Q: What does RPBE give for a near-interface Si dangling bond with two C and one N back-bonds at nitrided SiO₂ on 4H-SiC(11-20) (0.6 Å into the 4H-SiC from interface 1, total charge 0, reaction: Si• + HCl → Si-Cl + H) (remark: one path at one site in one model; the start is hardly a minimum; the reactants have a lower arrangement; the products have a lower arrangement; not checked against measurements)?
A: The reaction energy (negative = exothermic) is -0.43 eV.